Computed values

r²SCAN on HSE06 geometries run on h-boron nitride (P6₃/mmc), boron on the nitrogen site complexed with beryllium replacing boron, at the measured lattice, charge 0, spin 1/2, about Cs symmetry, nucleus: B with 2 B at 1.59 Å, part of the defect and with the most spin finished: ¹¹B nuclear quadrupole coupling eQV_zz/h = -6.05 MHz, site spin magnetisation (Voronoi-cell integration) = 0.546 electrons
HSE run on α-quartz SiO2 (P3221), B on Si's site next to S on O's site, charge 0, spin 1/2, about C1 symmetry, nucleus: B with 3 O at 1.37 Å, part of the defect, 2.52 Å from the atom with the most spin finished: ¹¹B nuclear quadrupole coupling eQV_zz/h = 3.26 MHz, asymmetry parameter of the electric-field-gradient (EFG) tensor = 0.10, site spin magnetisation (Voronoi-cell integration) = -0.003 electrons, l = 1 component of the spin population in the atom's PAW sphere = -0.002 electrons
HSE run on wurtzite aluminum nitride, boron replacing aluminum complexed with zirconium replacing aluminum, charge -1, spin 1, about Cs symmetry, nucleus: B with 3 N at 1.45 to 1.54 Å, part of the defect, 2.98 Å from the atom with the most spin (remark: sensitive to the k-mesh) finished: ¹¹B nuclear quadrupole coupling eQV_zz/h = 3.56 MHz, asymmetry parameter of the electric-field-gradient (EFG) tensor = 0.21, site spin magnetisation (Voronoi-cell integration) = 0.022 electrons, integrated s spin density inside the atomic PAW sphere = 0.008 electrons, l = 1 component of the spin population in the atom's PAW sphere = 0.012 electrons
r²SCAN on HSE06 geometries run on 4H-silicon carbide, boron replacing silicon complexed with magnesium replacing silicon, 4H polytype, charge +1, spin 1, on the quasi-cubic site of Si and the quasi-cubic site of Si, about C1 symmetry, nucleus: B with 4 C at 1.62 to 1.82 Å, part of the defect, 3.62 Å from the atom with the most spin finished: ¹¹B nuclear quadrupole coupling eQV_zz/h = 2.04 MHz, site spin magnetisation (Voronoi-cell integration) = 0.001 electrons
HSE run on wurtzite GaN (P63mc), B on Ga's site next to F on N's site, charge +1, spin 1/2, about C1 symmetry, nucleus: B with 3 N at 1.53 Å, part of the defect, 3.71 Å from the atom with the most spin (remark: this charge is never the stable one) finished: ¹¹B nuclear quadrupole coupling eQV_zz/h = 3.71 MHz, asymmetry parameter of the electric-field-gradient (EFG) tensor = 0.02, site spin magnetisation (Voronoi-cell integration) = 0.004 electrons